DFT-r2SCAN gives In₃Ga₂P₂As₃ (R3m) (under biaxial strain of -0.5% in the (0001) plane) an energy relative to the unstrained cell of 0.576 meV/atom and a mean in-plane stress, positive in tension of -0.725 GPa.
DFT-PBEsol predicts that Fe₂Co₃Ga (P4/mmm) (under biaxial strain of -1.5% in the (100) plane) has a density of states within about 0.2 eV of the Fermi level of 0.544 states/eV per atom, a spin polarisation near the Fermi level of -34.65 %, a largest spin moment on one atom of 2.709 μB and a mean in-plane stress, positive in tension of -3.585 GPa.
LAK gives HfPdTe₄ (P2/m) (remark: doubtful: it includes the strain energy of another functional's geometry) an energy of formation of -0.45 eV/atom.
MS2 gives Y2Sc2GaN5 (R3m) (-3% biaxial strain in the (0001) plane) a hole mass (harmonic mean over directions) of 0.496 m_e.
rev-vdW-DF2 gives MgSn₂GeO₄ (Cm) (remark: doubtful) a hole mass (harmonic mean over directions) of 2.554 m_e.
PBE+D4 predicts that Li3Cd (Fm-3m) has an elastic constant C44 of 20.73 GPa and a Poisson's ratio (Hill average) of 0.321.
MACE-MPA-0 (machine-learned potential) predicts that Ag₃BrI₂ (P3̄m1) has a lowest optical phonon at the zone centre (negative if imaginary) of 14.98 cm⁻¹.
DFT-r2SCAN predicts that zinc blende LiF has an energy relative to the rocksalt structure of 48.56 meV/atom.
PET-OMAD-S (machine-learned potential) predicts that Ta₂MoVC₄ (R3̄m) (under biaxial strain of +0.5% in the (0001) plane) has an energy relative to the unstrained cell of 0.768 meV/atom and a mean in-plane stress, positive in tension of 2.419 GPa.
MACE-MPA-0 (machine-learned potential) predicts that ordered Sn₀.₂₅Ge₀.₇₅ (P3m1) (+1% strain along [0001], no Poisson relaxation) has an energy relative to the unstrained cell of 1.014 meV/atom and a uniaxial stress, positive in tension of 1.216 GPa.
DFT-PBE predicts that LiPdSi₂ (Cmcm) (in the LiNiSi₂ lattice) has a mean distance to the nearest neighbour of 2.424 Å and a mean distance from the Pd site to its 5 nearest neighbours of 2.366 Å.
DFT-PBEsol gives ScAl₃O₆ (P3̄m1) (under biaxial strain of -2% in the (0001) plane) a calculated band gap of 3.99 eV.